Simulation summary

- NpPbRb2Br8 (space group P2/m): r2SCAN+U average Bader volume per Rb atom 29.8 Å³, average Bader volume per Pb atom 26.8 Å³, average Bader volume per Np atom 19.8 Å³, average Bader volume per Br atom 43.9 Å³